Simulation summary

| formula | symmetry | functional | mixing energy relative to GeTe and SnTe in the I4/mmm structure [meV/atom] |
|---|---|---|---|
| Sn3GeTe4 | Amm2, orthorhombic | vdW-DF | 10.50 |